Simulation summary

compound  system  functional  remark  lowest unoccupied level of the slab (after the step, with any gaseous product gone, relative to vacuum) [eV]
Ge(111), with one H on each top Ge atom  etch step (*Ge)GeH3 + HCl(g) → *GeH + GeH3Cl(g) (HCl breaking the last Ge-Ge back bond), 1.25 nm² cell  r2SCAN+rVV10  its k-points omit Γ, so the gap may be too wide  -3.20
OH-terminated α-cristobalite SiO2(101) with 4.9 OH nm⁻² as single silanols  reaction Y-O-H* + TiCl4 → Y-O-TiCl3* + HCl (next cycle's ligand exchange; following O-H* + YCp3 → O-Y(C5H5)2* + CpH and then O-Y(C5H5)2* + H2O → O-Y(C5H5)(OH)* + CpH and then O-Y(C5H5)(OH)* + H2O → O-Y(OH)2* + CpH; the grafted Y is bonded to three O and one OH of the surface), 1.63 nm² cell  HSE06-D3(BJ)//r2SCAN+rVV10  a surface group had already gained or lost an atom, unlike in the equation; the starting fragment isn't quite the equation's  -3.34